DFT results

Formula	Case	Method	Remark	Activation energy Ea with respect to the adsorbed reactant state [eV]	ΔETS vs. isolated reactants [eV]	Ea (reverse) [eV]
OH-terminated SiO2(101) (α-cristobalite, single silanols, 4.9 OH nm⁻²)	etch step (*O)2SiF2 + CH3F(g) → (*O)SiF3 + *OCH3 (CH3F breaking the Si-O back bond; once the site has reacted with 1 HF), simulation cell of 1.63 nm²	RPBE//r2SCAN+rVV10	r2SCAN+rVV10 missed its lab check on barriers	2.82	2.77	2.37